Compound, Symmetry, System, Theory, Result
BaAu2Sn2, I4/mmm, [110]–[001] shear strain: +4.5%, HSE06, electronic density of states near the Fermi level (within about 0.2 eV) 0.389 states/eV per atom; total energy per atom referenced to zero strain 4.724 meV atom⁻¹; shear stress τ 1.321 GPa
Hf4CO, P2/m, -, r2SCAN, formation energy -1.3 eV atom⁻¹
CrWCu8, P2/m, -, r2SCAN, formation energy 0.2 eV atom⁻¹
NaCaBi, F-43m, -, PBEsol, bulk modulus 26 GPa